bare monoclinic HfO2(-111), C atom (bonded to O and W; one of 5 alike) of intact adsorbed W(CO)6, coverage 0.76 per nm² by r2SCAN ΔSCF on r2SCAN+rVV10 geometries (remark: its lab check passed, but had no case like this) -> EB(C 1s) (adsorbate-free surface E_vac = 0, calibrated to one experimental line) 292.21 eV
hydroxylated m-ZrO₂(1̄11) surface with terminal OH, bridging OH and H₂O coverages of 2.3, 2.3 and 2.3 nm⁻², C atom (in C2H6Ga; bonded to 3 H and Ga; one of 2 alike) of the adsorbed product of the step O-H* + GaMe3 → O-GaMe2* + CH4, surface coverage 0.75 nm⁻² by r2SCAN ΔSCF on r2SCAN+rVV10 geometries (remark: its lab check passed, but had no case like this; the product may have lower forms) -> EB(C 1s) (adsorbate-free surface E_vac = 0, calibrated to one experimental line) 288.25 eV